DFT results

| crystal | symmetry | case | theory | remark | E_f [eV] |
|---|---|---|---|---|---|
| Hg₂CdS₃ | #8 | neutral mercury vacancy defect (v_{Hg}), 30-atom supercell, elemental reference states | LDA | doubtful: it includes the strain energy of another functional's geometry | 2.76 |
| Zr₂S₃ | #163 | neutral sulfur vacancy defect (v_{S}), 40-atom host supercell, Zr-rich regime | MS0 | doubtful: it includes the strain energy of another functional's geometry | 1.32 |